Computed values

At the DFT (PBEsol) level, the (010) surface of TaNbP2 (Pc) (4.7 Å film) shows an electron work function of 4.7 eV. According to DFT (PBEsol), trigonal Li₂BaMgAs₂O₈ (P3̄) has an effective mass of electrons of 0.49 mₑ.